{"formula": "cubic Mo", "sg": "Im-3m, #229", "case": "substrate-free layer, 1.1 nm thick, parallel to the (100) plane, 7 atomic layers thick, top surface covered by an ordered chlorine overlayer at 10.1 atoms nm⁻², T = 300 K, current ∥ [011]", "xc": "r²SCAN", "remark": "not checked against measurements; its moments are unsure; the adsorbed atoms are so close that they probably repel and overlap; a lower magnetic state may have been missed", "Sharvin conductance per unit width with EF shifted by -0.2 eV [G₀/nm]": 12.0, "Sharvin conductance per unit width with EF shifted by -0.1 eV [G₀/nm]": 11.8, "Sharvin conductance per unit width with EF shifted by +0.1 eV [G₀/nm]": 12.0, "Sharvin conductance per unit width with EF shifted by +0.2 eV [G₀/nm]": 12.4}
{"formula": "HfZrO4", "sg": "Pc", "case": "Al on Hf's site next to N on O's site, an ordered alloy, in its lowest form at each charge", "xc": "DD-r²SCAN", "remark": "the pair may not be bound; not checked against measurements", "lowest principal value of the defect elastic dipole, q = -2, Fermi energy at the valence-band maximum (expansion positive) [eV]": -4.4, "second-largest principal value of the elastic dipole tensor Pij at q = -2 with the Fermi level at the valence band edge (positive sign for expansion) [eV]": -1.3, "P_max(q = -2, EF = E_VBM), largest eigenvalue of the elastic dipole tensor (positive = expansion) [eV]": 8.6}
{"formula": "cubic Al", "sg": "Fm-3m, #225", "case": "Cr solute–vacancy exchange jump into a neighboring Al site, d = 2.83 Å, Δ(x, y, z) = (0, 0.5, 0.5) in fractional coordinates", "xc": "PBEsol", "remark": "not checked against measurements", "energy barrier Eb [eV]": 1.25}
{"formula": "bare W(110)", "case": "reaction iPrOH → C3H7O* + H* (by C-H scission; iPrOH = isopropanol), 1.13 nm² cell, gas at 10 Pa", "xc": "transition-state theory on optB88-vdW//r²SCAN+rVV10", "remark": "r2SCAN+rVV10 missed its lab check on sticking probabilities; a lower path may exist; with estimated vibrations", "log k (base 10, k in s⁻¹) for the surface reaction from the adsorbed state at 250 °C": 6.5}
{"formula": "amorphous ternary oxide containing indium and zinc in a mole ratio of 5 to 1", "case": "Zn atom (bonded to 4 O at 1.88 to 2.14 Å), defect-free, melt-quenched sample 2", "xc": "LAK on r²SCAN geometries", "remark": "such values missed their lab check; a learned potential made the glass; the sign means little, as η is near 1", "electric quadrupole interaction constant C_Q(⁶⁷Zn) [MHz]": -23.2}
{"formula": "unpassivated surface of amorphous InGaZnO4", "case": "etch step CF4(g) → CF3 (on 1 O) + F (on 1 Ga and 1 Zn) (CF4 breaking its C-F bond), in-plane cell area of 1.16 nm²", "xc": "r²SCAN+rVV10", "remark": "one patch of a glass that a learned potential made", "Δμ⊥ per cell (initial surface → adsorbed products, outward positive) [e Å]": 0.01}
{"formula": "pristine (-111) facet of m-HfO2", "case": "one impact of a neutral 5 eV F atom, incident along the normal, on a line that passes 0.80 Å from O 1.2 Å below the top and 1.59 Å from Hf 1.2 Å below the top, slab at 0 K", "xc": "r²SCAN molecular dynamics", "remark": "one trajectory, not a mean", "maximum depth reached by the incident F (zero at the highest slab atom, positive into the slab) [Å]": 0.39, "nearest approach of the impinging particle to any hafnium atom [Å]": 1.69, "nearest approach of the impinging particle to any oxygen atom [Å]": 1.58}
{"formula": "the reaction CCN* → CN* + C* on Si-terminated Mo3Si(110)", "xc": "optB88-vdW//rev-vdW-DF2", "remark": "not checked against measurements", "reaction energy with each species adsorbed separately [eV]": 1.02}
{"formula": "bare, unpassivated (110) RuAl", "case": "Ru atom (bonded to 7 C, and to 2 Al and 2 Ru of the surface) of intact adsorbed Ru(EtCp)2, areal coverage of 1.00 per square nanometer", "xc": "PBEsol ΔSCF on r²SCAN+rVV10 geometries", "remark": "its lab check passed, but had no case like this; partly dissociated, with a bond stretched by over 18%; at best metastable, as a reacted form is lower; less sure for a transition metal in a compound", "Ru 3d5/2 CLS relative to the substrate component [eV]": 0.96}
{"formula": "the aqueous equilibrium [RuF4(H2O)2]⁻ + F⁻ ⇌ [RuF5(H2O)]²⁻ + H2O", "xc": "r²SCAN-D4/SMD//B3LYP-D4 with 12 explicit outer waters", "remark": "the same calculation in ωB97M-V/SMD missed its lab check; the method's mean absolute error on like measurements is 1.9 log units", "log K for binding at 25 °C": -4.8}
{"formula": "gas-phase dissociative ionization e⁻ + GeCl4(NHMe2) → GeCl3(NHMe2)⁺ + Cl + 2 e⁻", "xc": "r²SCAN-D4//ωB97X-D3(BJ)", "remark": "not checked against measurements", "thermodynamic threshold energy at 0 K [eV]": 9.42}
{"formula": "gas-phase dissociation MoCl5(NHMe)⁺ → MoCl4(NHMe)⁺ + Cl", "xc": "ωB97M-V//ωB97X-D3(BJ)", "remark": "not checked against measurements; the ion is at best metastable", "dissociation energy (T = 0 K) [eV]": 0.94}
{"formula": "AlN(10-10), with one NH2 on each top Al and one H on each top N", "case": "band of the twist of CH2 bonded to C and N (3 modes per cell) at the reacting site after the step N-H* + Hf(NEtMe)4 → N-Hf(NEtMe)3* + HNEtMe, 0.9 nm² cell", "xc": "r²SCAN+rVV10", "remark": "noisy force constants; the product may have lower forms", "harmonic vibrational frequency of the band's lowest mode [cm⁻¹]": 1293, "highest harmonic normal-mode frequency within the band [cm⁻¹]": 1327}
{"formula": "a-Si3N4 slab terminated by NH2 (4.3 nm⁻²) and NH (4.3 nm⁻²)", "case": "(ethylcyclopentadienyl)(pyrrolyl)ruthenium adsorbed on a full inhibitor layer of acetylacetone (enol) (bound by Hacac + NH2* → C5H7O2* + NH3; 3.4 per nm²), 1.16 nm² slab cell, gas phase at 10 Pa", "xc": "transition-state theory on optB88-vdW//r²SCAN+rVV10", "remark": "not checked against measurements; one patch of a glass that a learned potential made; the slab has a lower form; with estimated vibrations", "log10 of the equilibrium site occupancy (fraction of sites) by the intact molecule at 250 °C, neglecting reactions": -6.3}
{"formula": "isolated neutral Cu–I atom pair", "case": "lowest unrestricted SCF solution located", "xc": "scalar-relativistic r²SCAN", "⟨S²⟩ at 0.7 Å": 0.55, "⟨S²⟩ at 0.8 Å": 0.00, "⟨S²⟩ at 0.9 Å": 0.00, "⟨S²⟩ at 1 Å": 0.00, "⟨S²⟩ at 1.1 Å": 0.00, "⟨S²⟩ at 1.2 Å": 0.00}
{"formula": "tetragonal La:HfO2 (space group P42/nmc) with 6.25% La on the cation sublattice, 1.56% compensating vacancies on the O sublattice and sequential dopant filling of adjacent cation layers perpendicular to the polar phase's c axis", "case": "fully relaxed Hf30La2O63 supercell", "xc": "PBEsol", "remark": "not checked against measurements; the tetragonal cell is distorted, and is tetragonal only on average", "shortest lattice parameter of the pseudocubic cell [Å]": 5.095, "intermediate-length cell edge in the pseudocubic setting [Å]": 5.104, "longest pseudocubic lattice constant [Å]": 5.152}
{"formula": "gas-phase dissociative electron attachment e⁻ + Fe(OH)(Me-amd) → Fe(OH) + Me-amd⁻", "case": "Me-amd: N,N'-dimethylacetamidinato", "xc": "PBE0-D3(BJ)//ωB97X-D3(BJ)", "remark": "not checked against measurements; a ground state's spin is unsure", "thermodynamic threshold energy at 0 K [eV]": 2.37}
{"formula": "orthorhombic LuPdGa", "sg": "Pnma, #62", "case": "r²SCAN geometry, b < a < c setting", "xc": "LAK + Boltzmann transport with a constant mean free path", "remark": "the same calculation in r2SCAN missed its lab check; a component's sign depends on the scattering that is assumed; may not be converged; so anisotropic that a polycrystal's value can lie far from the mean", "low-field ordinary Hall constant at 295 K for a field applied along the a direction (positive if hole-like) [×10⁻¹⁰ m³/C]": 0.832, "ordinary low-field Hall coefficient RH for B ∥ b at 295 K (negative for electrons) [×10⁻¹⁰ m³/C]": 0.047, "ordinary weak-field Hall coefficient at 295 K with the field along the c axis (negative for electron-like carriers) [×10⁻¹⁰ m³/C]": -0.426, "orientationally averaged weak-field ordinary Hall coefficient at 295 K [×10⁻¹⁰ m³/C]": 0.151}
{"formula": "amorphous ternary oxide containing indium and gallium in a mole ratio of 1 to 2", "case": "In atom (bonded to 6 O; to 5 O without the defect; 3.58 Å from the defect) at interstitial H (charge -1; as a hydroxyl; nearest metals Ga at 2.3 Å, Ga at 2.5 Å, In at 2.7 Å, Ga at 2.9 Å and In at 3.1 Å)", "xc": "HSE06 on r²SCAN geometries", "remark": "such values missed their lab check, which had only other elements; a learned potential made the glass; metals trap two of the electrons, and in HSE06 such forms are almost never as stable as charge +1", "¹¹⁵In NMR quadrupolar coupling parameter C_Q [MHz]": -297}
{"formula": "BMe3 adsorbed on bare α-Al2O3(0001)", "case": "undissociated, 0.73 molecules/nm²", "xc": "r²SCAN+rVV10", "distortion energy of the surface on adsorption [eV]": 0.66, "deformation energy of the adsorbate [eV]": 1.65, "interaction energy between the deformed adsorbate and the deformed surface [eV]": -3.23, "non-local van der Waals contribution to the adsorption energy [eV]": -0.41}
{"formula": "first intermediate in the aqueous cleavage of the Si-N bond of Si(NH2)3-NH2 (a cluster model of silicon nitride) by acid hydrolysis with H3O⁺", "case": "3 further explicit waters, etchant at 1 mol/L, associative path; at this point: adduct", "xc": "B3LYP-D4/C-PCM", "length of the Si–N bond to the leaving group [Å]": 1.962, "interatomic distance between Si and O in the new bond [Å]": 1.938, "angle between the newly bound group and the leaving group at the reaction center [degrees]": 179}
{"formula": "amorphous SiCN:H dielectric whose H atomic fraction is 39% (represented by Si36N22C28H54)", "case": "reaction Si-N + H2S → Si-SH + H-N of one molecule with one Si-N bond, attack on Si (linked to 2 N, 2 C) with N leaving (linked to 1 H, 2 Si, at 121° and 123° to the breaking bond), for one representative linkage of 1.73 Å", "xc": "r²SCAN on r²SCAN+rVV10 geometries", "remark": "not checked against measurements; the glass is a bond-switching model", "energy of the molecular precursor state relative to the gas-phase molecule plus the empty glass [eV]": -0.01}
{"formula": "the gas-phase dissociative electron attachment e⁻ + InMe3(CO) → InMe2(CO) + CH3⁻", "xc": "ωB97M-V//ωB97X-D3(BJ)", "remark": "not checked against measurements", "thermodynamic threshold energy at 0 K [eV]": 2.73}
{"formula": "CH3NC(CH3)(O)NCH3 adsorbate on Ru(0001)", "xc": "rev-vdW-DF2", "remark": "this method missed its lab check", "formation energy relative to CH4(g), NH3(g), H2O(g) and H2(g) [eV]": 3.14}